Relaxed structures from a DFT study of Hf on Ga's site near the interface of amorphous HfO2 on amorphous InGaZnO4

They can include metastable forms and reference structures, such as a clean host or a free molecule. Learned potentials proposed many of the starting structures, and made any amorphous part.

A periodic cell (Ga19Hf41In20O160Zn20, net moment 1 μB), relaxed in HSE06:
260
Lattice="11 0 0 0 11 0 0 0 26.3517" pbc="T T T"
O 7.868 1.091 0.061
O 6.012 8.425 0.109
In 1.676 9.327 0.245
O 4.318 5.735 0.412
O 5.151 0.1 0.468
Ga 0.793 4.332 0.71
O 3.393 8.293 0.652
In 9.558 2.104 0.939
O 10.317 5.593 0.854
Zn 5.185 2.037 1.018
O 0.167 7.957 1.123
O 7.634 9.796 1.505
Zn 6.943 7.507 1.592
O 7.145 5.433 1.696
In 4.8 9.576 1.807
In 1.841 1.035 1.913
In 9.66 9.513 1.899
O 0.697 10.287 1.857
O 0.683 2.821 1.963
O 1.795 5.366 1.953
Zn 7.239 0.601 2.069
O 3.593 2.154 2.199
Ga 8.961 5.519 2.234
In 3.602 6.607 2.184
O 8.745 7.457 2.319
O 6.56 2.411 2.39
Ga 0.626 6.767 2.474
O 9.195 3.67 2.649
O 9.222 0.863 2.682
O 5.313 7.758 2.766
O 3.163 10.452 2.813
Zn 2.905 3.795 2.87
Zn 6.186 4.214 2.945
O 1.967 7.823 3.106
O 4.471 4.901 3.421
O 5.821 10.833 3.39
O 10.434 5.934 3.63
Ga 1.6 9.611 3.568
Zn 4.211 0.938 3.707
Zn 8.116 2.447 3.85
In 0.056 3.836 3.799
O 10.27 9.272 3.953
O 1.166 0.603 4.092
O 7.661 5.985 4.543
In 10.157 0.347 4.628
O 1.952 4.022 4.557
In 9.1 7.581 4.579
In 5.771 7.173 4.712
Ga 6.801 10.375 4.85
O 6.767 3.297 5.046
O 3.65 6.811 4.958
O 7.256 8.646 4.995
O 8.143 0.678 5.227
O 10.21 2.645 5.246
O 3.713 1.699 5.399
O 2.019 9.428 5.414
In 3.644 4.79 5.497
Ga 7.27 4.827 5.927
In 1.969 0.632 6.062
Zn 5.4 2.193 6.081
Ga 2.955 8.016 6.099
O 5.937 0.113 6.317
O 5.628 5.619 6.281
O 10.935 10.699 6.547
O 9.876 7.484 6.56
O 4.698 8.511 6.682
Zn 0.332 8.768 6.83
Ga 10.64 3.092 6.986
Ga 7.731 1.029 7.059
O 1.819 7.466 7.436
Ga 4.789 10.188 7.41
O 3.278 4.413 7.51
O 8.295 4.926 7.469
O 0.982 1.908 7.615
O 0.017 4.798 7.57
Zn 5.509 7.004 7.64
O 6.477 2.264 7.714
O 3.048 10.726 7.683
O 9.196 2.195 7.798
Ga 9.701 6.139 7.777
Zn 1.759 5.576 8.005
O 8.398 10.646 8.063
In 10.348 0.398 8.456
O 7.127 7.325 8.652
In 7.834 3.459 8.968
O 5.634 10.408 9.015
Zn 2.14 2.089 9.099
O 0.496 9.553 9.055
Ga 4.23 4.401 9.152
O 4.499 6.344 9.154
In 7.392 9.248 9.168
Ga 2.321 9.899 9.186
Zn 5.577 1.351 9.443
O 3.99 2.547 9.513
O 10.065 6.77 9.555
O 3.641 8.796 9.831
O 6.061 4.394 9.925
O 2.426 5.269 10.004
O 7.213 1.912 10.318
O 2.327 0.304 10.351
O 10.125 0.994 10.442
In 6.246 6.489 10.407
Ga 3.192 7.01 10.387
O 8.915 9.427 10.634
Hf 10.767 8.427 10.682
O 8.915 4.021 10.776
O 1.457 2.585 10.904
Ga 4.73 9.764 11.026
Ga 9.568 5.789 11.12
O 1.635 7.776 11.115
O 6.272 8.69 11.132
In 8.326 0.532 11.334
O 5.14 0.493 11.407
Zn 0.743 0.666 11.457
Ga 1.774 4.267 11.478
In 3.517 1.732 11.574
Zn 6.943 3.335 11.716
O 7.851 6.31 11.652
O 4.484 6.629 11.838
O 0.117 5.023 11.916
O 3.55 3.818 12.022
O 10.032 7.401 12.29
In 9.927 3.088 12.427
In 8.101 8.449 12.445
O 0.43 9.743 12.368
O 3.708 9.203 12.671
Ga 4.475 5.095 12.838
O 8.07 2.07 12.905
Ga 1.865 8.571 12.876
O 8.274 10.467 13.122
O 0.003 1.464 13.181
O 6.156 4.388 13.152
Zn 5.209 7.973 13.309
O 2.92 0.936 13.408
O 1.43 3.821 13.58
Zn 7.676 5.767 13.629
O 1.896 6.801 13.62
Zn 10.316 10.633 13.751
O 9.471 4.578 13.898
O 6.97 7.582 13.867
Hf 0.431 5.46 14.09
Zn 3.47 10.297 14.356
Hf 1.633 2.014 14.474
O 4.246 5.529 14.643
Hf 7.686 0.972 14.71
O 1.924 8.948 14.845
O 5.873 2.272 15.149
O 4.611 8.256 15.193
O 9.35 0.019 15.38
Hf 5.653 4.24 15.376
Hf 2.971 7.1 15.4
O 7.339 5.196 15.539
O 0.968 0.365 15.67
O 10.314 6.034 15.742
O 6.459 10.796 15.749
O 8.679 2.416 15.771
O 3.094 2.659 15.81
O 0.348 2.881 15.839
O 1.734 5.467 15.909
Hf 9.148 4.374 16.119
O 3.923 10.65 16.176
Hf 4.676 1.393 16.582
Hf 10.294 1.306 16.673
Hf 5.684 9.161 16.704
Hf 1.112 9.655 16.798
O 7.348 8.082 16.999
O 2.21 7.793 17.162
O 10.633 8.202 17.151
O 5.411 4.318 17.321
Hf 1.832 3.441 17.369
Hf 0.513 6.366 17.431
O 10.804 4.323 17.595
O 4.885 7.426 17.78
O 10.459 10.594 17.845
O 8.257 4.761 17.876
O 5.901 1.518 18.112
Hf 6.639 6.2 18.142
Hf 8.912 8.773 18.174
O 1.035 1.908 18.346
O 9.328 1.991 18.33
O 3.486 2.364 18.265
O 2.262 10.241 18.266
O 2.03 5.179 18.559
O 5.126 9.889 18.594
O 7.927 10.449 18.631
Hf 3.485 8.521 19.025
Hf 5.213 3.283 19.201
O 8.014 7.227 19.238
Hf 9.75 3.82 19.281
O 10.52 6.134 19.29
Hf 2.515 0.863 19.622
Hf 9.576 0.443 19.661
O 5.721 5.386 19.68
O 1.604 7.811 19.718
Hf 6.256 0.24 19.803
O 9.906 8.934 19.985
O 6.811 2.607 20.228
O 4.519 1.3 20.363
Hf 1.309 5.798 20.374
O 0.47 0.205 20.542
O 8.541 4.816 20.478
O 2.943 9.983 20.587
O 0.369 4.034 20.653
O 4.204 7.643 20.663
O 9.649 2.238 20.766
O 4.124 3.859 20.801
Hf 9.191 6.702 20.9
O 8.043 0.21 20.979
Hf 0.713 9.161 21.046
O 2.218 2.02 21.31
O 5.945 9.923 21.478
Hf 4.6 5.756 21.604
O 0.088 7.018 21.746
Hf 7.528 3.614 21.804
Hf 0.336 2.259 21.866
O 7.896 7.835 21.903
O 2.481 5.952 21.974
Hf 4.082 2.354 22.313
O 6.434 5.25 22.271
Hf 4.118 9.252 22.256
Hf 7.853 9.79 22.425
O 2.018 8.709 22.58
O 10.048 9.579 22.557
O 3.991 0.254 22.836
O 8.852 5.541 22.819
O 6.115 2.482 22.9
O 5.021 7.408 23.086
O 4.078 4.307 23.208
O 8.694 2.856 23.285
O 0.556 0.83 23.43
Hf 1.475 6.983 23.449
O 0.368 3.411 23.508
Hf 7.189 6.731 23.566
O 8.471 0.09 24.036
O 7.178 8.772 24.12
O 3.199 2.128 24.281
Hf 9.625 4.427 24.363
Hf 10.363 10.418 24.38
O 3.917 9.293 24.487
O 6.081 0.335 24.577
Hf 7.264 2.022 24.595
O 0.037 6.032 24.57
O 2.899 6.369 24.688
Hf 4.083 0.261 24.871
O 5.836 5.869 24.884
O 0.582 8.632 24.887
Hf 1.15 2.069 24.984
Hf 3.921 4.373 25.171
O 8.464 6.38 25.205
Hf 4.532 7.448 25.311
O 8.122 3.677 25.556
O 5.475 3.092 25.753
Hf 7.243 10.04 25.785
O 10.775 0.785 25.91
O 10.655 3.313 25.917
Hf 10.116 7.281 25.858
O 9.267 9.239 25.877
O 2.174 3.708 25.982
O 2.342 0.384 26.112
Zn 6.732 4.827 26.27

A periodic cell (Ga20Hf40In20O160Zn20), relaxed in r2SCAN:
260
Lattice="11 0 0 0 11 0 0 0 26.3517" pbc="T T T"
O 7.842 1.074 0.072
O 6.002 8.409 0.123
In 1.675 9.327 0.245
O 4.33 5.715 0.43
O 5.15 0.097 0.463
Ga 0.795 4.344 0.715
O 3.391 8.278 0.664
In 9.517 2.137 0.929
O 10.303 5.591 0.876
Zn 5.18 2.033 1.01
O 0.166 7.955 1.134
O 7.587 9.79 1.538
Zn 6.934 7.511 1.611
O 7.129 5.435 1.712
In 4.802 9.575 1.818
In 1.828 1.05 1.903
In 9.643 9.539 1.897
O 0.687 10.297 1.86
O 0.667 2.834 1.973
O 1.789 5.368 1.974
Zn 7.221 0.601 2.087
O 3.597 2.167 2.2
In 3.596 6.604 2.198
Ga 8.945 5.52 2.255
O 8.735 7.461 2.335
O 6.561 2.415 2.376
Ga 0.615 6.773 2.495
O 9.209 0.861 2.69
O 9.169 3.667 2.673
O 5.306 7.754 2.796
O 3.154 10.474 2.798
Zn 2.895 3.797 2.874
Zn 6.17 4.205 2.942
O 1.958 7.831 3.129
O 5.795 10.853 3.413
O 4.468 4.88 3.454
Ga 1.596 9.626 3.573
Zn 4.184 0.951 3.721
O 10.422 5.93 3.652
In 0.04 3.824 3.813
Zn 8.101 2.424 3.861
O 10.273 9.276 3.956
O 1.161 0.617 4.11
O 1.941 4.001 4.565
O 7.639 5.974 4.553
In 9.091 7.585 4.585
In 10.151 0.337 4.658
In 5.742 7.164 4.753
Ga 6.764 10.367 4.875
O 6.743 3.267 5.045
O 3.613 6.782 4.971
O 7.241 8.641 5.009
O 8.119 0.666 5.238
O 10.185 2.618 5.255
O 3.697 1.737 5.409
O 2.114 9.473 5.386
In 3.626 4.755 5.529
Ga 7.251 4.799 5.926
In 1.98 0.582 6.095
Zn 5.392 2.149 6.103
Ga 2.93 8.013 6.102
O 5.886 0.088 6.342
O 5.602 5.575 6.301
O 9.851 7.474 6.559
O 10.944 10.653 6.574
O 4.699 8.466 6.686
Ga 10.639 3.062 6.996
Zn 0.27 8.739 6.999
Ga 7.731 1.011 7.078
O 8.298 4.89 7.444
O 1.803 7.466 7.45
O 3.245 4.394 7.537
O 0.017 4.78 7.524
Ga 4.763 10.132 7.468
O 0.981 1.879 7.621
O 6.481 2.259 7.71
Zn 5.476 6.96 7.67
O 3.013 10.655 7.745
O 9.2 2.159 7.805
Ga 9.69 6.12 7.772
Zn 1.729 5.57 8.041
O 8.408 10.608 8.037
In 10.346 0.359 8.51
O 7.116 7.269 8.638
In 7.851 3.454 8.979
O 5.683 10.383 9.022
Zn 2.136 2.007 9.109
O 0.417 9.481 9.069
Ga 4.209 4.364 9.192
O 4.485 6.293 9.177
In 7.448 9.189 9.175
Ga 2.259 9.78 9.271
Zn 5.593 1.321 9.444
O 3.994 2.492 9.468
O 10.097 6.771 9.484
O 3.712 8.761 9.776
O 6.064 4.353 9.947
O 2.375 5.277 10.001
O 7.235 1.886 10.308
O 2.297 0.25 10.355
In 6.249 6.468 10.438
Ga 3.149 7.016 10.385
O 10.139 1.075 10.47
Ga 10.747 8.379 10.553
O 8.993 9.414 10.598
O 8.978 4.063 10.686
O 1.494 2.55 10.915
O 1.599 7.922 11
Ga 4.76 9.739 11.011
Ga 9.642 5.848 11.069
O 6.311 8.673 11.124
In 8.351 0.491 11.338
O 5.157 0.481 11.389
Zn 0.728 0.602 11.505
Ga 1.795 4.243 11.488
In 3.514 1.701 11.563
O 7.898 6.293 11.642
Zn 6.878 3.29 11.711
O 4.467 6.644 11.832
O 3.635 3.827 11.889
O 0.135 4.993 11.923
O 10.13 7.461 12.126
In 9.905 3.095 12.345
In 8.227 8.438 12.41
O 0.466 9.857 12.49
O 3.714 9.192 12.645
Ga 4.468 5.099 12.823
Ga 1.791 8.581 12.796
O 8.05 2.086 12.885
O 6.161 4.401 13.132
O 8.272 10.474 13.144
O -0.001 1.534 13.203
Zn 5.256 8.002 13.284
O 2.967 0.947 13.427
O 1.577 3.853 13.552
Zn 7.69 5.767 13.596
O 1.879 6.819 13.573
O 7.022 7.605 13.83
Zn 10.361 10.648 13.83
O 9.491 4.585 13.882
Hf 0.469 5.434 14.076
Zn 3.461 10.27 14.328
Hf 1.649 2.03 14.45
O 4.236 5.535 14.62
Hf 7.698 0.988 14.697
O 1.935 8.944 14.854
O 5.892 2.293 15.12
O 4.644 8.251 15.178
O 9.347 0.03 15.411
Hf 5.651 4.257 15.364
Hf 2.97 7.13 15.365
O 7.342 5.218 15.517
O 0.972 0.381 15.661
O 10.341 6.054 15.723
O 8.699 2.439 15.759
O 3.122 2.67 15.805
O 0.372 2.921 15.808
O 6.44 10.848 15.769
O 1.762 5.477 15.902
Hf 9.159 4.401 16.092
O 3.905 10.64 16.16
Hf 4.702 1.38 16.543
Hf 10.314 1.34 16.676
Hf 5.69 9.173 16.692
Hf 1.13 9.668 16.781
O 7.366 8.114 16.972
O 10.649 8.221 17.148
O 2.238 7.802 17.162
Hf 1.856 3.461 17.35
O 5.418 4.34 17.314
Hf 0.529 6.384 17.418
O 10.815 4.34 17.582
O 4.903 7.442 17.785
O 8.265 4.785 17.862
O 10.458 10.617 17.856
O 5.898 1.529 18.101
Hf 6.641 6.216 18.129
Hf 8.923 8.8 18.159
O 1.032 1.915 18.31
O 9.327 2.026 18.329
O 3.483 2.379 18.272
O 2.264 10.258 18.265
O 2.05 5.192 18.558
O 5.124 9.905 18.592
O 7.927 10.471 18.633
Hf 3.486 8.53 19.011
Hf 5.211 3.299 19.183
O 8.009 7.252 19.222
Hf 9.745 3.866 19.267
O 10.525 6.14 19.281
Hf 2.513 0.883 19.606
Hf 9.56 0.485 19.655
O 5.726 5.404 19.676
O 1.603 7.824 19.716
Hf 6.249 0.253 19.799
O 9.907 8.896 19.993
O 6.812 2.613 20.212
O 4.517 1.305 20.365
Hf 1.319 5.806 20.368
O 0.444 0.228 20.542
O 8.533 4.853 20.477
O 0.377 4.041 20.645
O 2.928 9.996 20.591
O 4.206 7.655 20.659
O 9.611 2.284 20.783
O 4.12 3.869 20.792
Hf 9.196 6.745 20.886
O 8.04 0.223 20.988
Hf 0.714 9.176 21.042
O 2.209 2.029 21.306
O 5.933 9.933 21.482
Hf 4.61 5.763 21.589
Hf 7.549 3.603 21.788
O 0.09 7.021 21.753
Hf 0.325 2.276 21.86
O 7.875 7.845 21.899
O 2.488 5.961 21.976
Hf 4.078 2.363 22.304
O 6.441 5.238 22.269
Hf 4.107 9.257 22.252
Hf 7.84 9.801 22.431
O 2.011 8.716 22.588
O 10.037 9.582 22.56
O 3.971 0.257 22.833
O 8.863 5.558 22.833
O 6.114 2.476 22.888
O 5.018 7.407 23.089
O 4.08 4.313 23.206
O 8.685 2.866 23.31
O 0.55 0.834 23.43
Hf 1.468 6.984 23.448
O 0.366 3.426 23.506
Hf 7.19 6.725 23.563
O 8.465 0.098 24.045
O 7.177 8.768 24.134
O 3.198 2.143 24.282
Hf 9.618 4.436 24.376
Hf 10.355 10.426 24.382
O 3.907 9.292 24.501
O 6.072 0.326 24.563
Hf 7.247 2.024 24.6
O 0.036 6.034 24.592
O 2.892 6.362 24.701
Hf 4.074 0.266 24.865
O 5.834 5.853 24.883
O 0.565 8.636 24.889
Hf 1.143 2.077 24.984
Hf 3.926 4.36 25.17
O 8.449 6.37 25.229
Hf 4.529 7.438 25.308
O 8.139 3.656 25.615
O 5.488 3.072 25.739
Hf 7.222 10.038 25.797
O 10.761 0.799 25.919
O 10.667 3.328 25.918
Hf 10.105 7.284 25.873
O 9.253 9.251 25.913
O 2.183 3.703 26.004
O 2.336 0.397 26.111
Zn 6.74 4.838 26.277
